Computed values

r²SCAN+rVV10 run on unsupported 8-cation-layer (110) slab cleaved from ferroelectric o-ZrO2 (Pca21), polarization along c, NH3 adsorbed on both sides, 3 per side per 37 Å² surface cell (remark: not checked against measurements; some molecules are loosely bound and turn easily; sensitive to the arrangement of H; the k-mesh can miss a band edge) finished: ionization energy averaged over both surfaces = 5.24 eV, electron affinity referenced to the mean vacuum level of the two surfaces = 0.96 eV, calculated VBM–CBM gap (counting any surface states) = 4.28 eV
r²SCAN run on cubic BAs (space group F-43m, #216), point defect Fe_B, net charge +1 e finished: Fe displacement from the ideal lattice site = 0.00 Å
r²SCAN + T-matrix and Boltzmann transport run on InP, point defect Pt_In, q = -1, without phonon-carrier scattering (remark: this method missed its lab check on dopants that give free carriers; the defect's scattering is probably a little low; rough, as its electronic state depends on the k-points) finished: lattice thermal conductivity (LTC) with 1 × 10^17 defects/cm^3 at room temperature = 63.5 W m-1 K-1, 300 K lattice thermal conductivity at a defect density of 1E18 cm-3 = 58.3 W m-1 K-1, lattice thermal conductivity at room temperature for a defect concentration of 1 × 10¹⁹ cm⁻³ = 40.1 W m-1 K-1, phonon thermal conductivity at room temperature and a defect density of 1 × 10²⁰ cm⁻³ = 19.5 W m-1 K-1, 300 K lattice thermal conductivity at a defect density of 1E21 cm-3 = 7.88 W m-1 K-1
r²SCAN run on rhombohedral BaTiO3, point defect Ge_Ti finished: number of unpaired spins in charge state +2 = 0.0, number of unpaired spins in charge state +1 = 1, number of unpaired spins in charge state 0 = 0.0
r²SCAN+rVV10//rev-vdW-DF2 run on NH* + * → H* + N* on Ni/Si-terminated NiSi(111), with * a surface site (remark: the same calculation in rev-vdW-DF2 missed its lab check) finished: E_TS − E_IS, with the adsorbed reactant as initial state = 1.58 eV
HSE06 ΔSCF on r²SCAN+rVV10 geometries run on OH-terminated amorphous Al2O3 (7.2 OH nm⁻²), O atom (bonded to S, and to Al of the surface) of intact adsorbed MeSO3H, adsorbed at an areal density of 0.90/nm² (remark: its lab check passed, but had no case like this; one small patch, and a learned potential made the glass; the surface is metastable, as it has a lower form; at best metastable, as a reacted form is lower) finished: O 1s XPS binding energy referred to the vacuum level of the surface before adsorption and calibrated to a single measured peak = 538.16 eV, ΔE_B(O 1s) relative to the substrate line = 2.17 eV
r²SCAN+rVV10 run on rutile TiO2 with 1 In for Ti and 1 Sb for Ti in 8 formula units, lowest arrangement found, stress-free, space group Cm (remark: not checked against measurements) finished: maximum displacement d_max of O from its ideal site = 0.19 Å
rev-vdW-DF2 run on RuF2* ⟶ RuF* + F* dissociation on the mixed Ru/Si-terminated (110) facet of RuSi (CsCl type) (remark: this method puts whole depositions too far uphill) finished: energy change of the surface reaction, each species adsorbed on its own = -0.79 eV